DFT results

## the gas-phase dissociative ionization e⁻ + FeCl2(CO)3 → FeCl(CO)3 + Cl⁺ + 2 e⁻
ωB97M-V//ωB97X-D3(BJ) results
remark: not checked against measurements; far from the other functionals; a ground state's spin is unsure
thermochemical threshold energy at 0 K: 16.13 eV